Simulation summary

- Al3Ti in I4/mmm, D022 structure: r²SCAN (remark: not checked against measurements) ballistic conductance per cross-sectional area of the bulk crystal for [11-1] transport at 300 K 0.516 ×10¹⁵ S/m²
- TaP in I41md, no. 109: PBEsol on rescaled r2SCAN geometries (remark: not checked against measurements) ballistic conductance per cross-sectional area of the bulk crystal for [11-1] transport at 300 K 0.0313 ×10¹⁵ S/m²
- Mo3Si in Pm-3n, no. 223: PBEsol on rescaled r2SCAN geometries (remark: not checked against measurements) ballistic conductance per cross-sectional area of the bulk crystal for [010] transport at 300 K 0.810 ×10¹⁵ S/m²
- RhSi in P213, no. 198: PBEsol + non-self-consistent spin-orbit coupling on rescaled r2SCAN geometries (remark: not checked against measurements) ballistic conductance per cross-sectional area of the bulk crystal for [111] transport at 300 K 0.101 ×10¹⁵ S/m²